Within r2SCAN+rVV10, La3Pt8Ga3 (space group Immm, No. 71) is found to have a bulk modulus K of 139 GPa.
Within r²SCAN, TaB (space group I41/amd, No. 141) is found to have a computed band-gap energy of 0.00 eV. Measurements on TaB (Cmcm) find a band gap of 0 eV (a metal, no gap).
Within r²SCAN, Ni2NbSb (space group Fm-3m, No. 225) is found to have a shear modulus of 22 GPa and a Young's modulus (Y) of 63 GPa.
Within DFT-LDA, a (0001)-oriented surface of ordered Hf0.5Zr0.5 (space group P-6m2, No. 187) is found to have a specific surface energy of 1.90 J m⁻².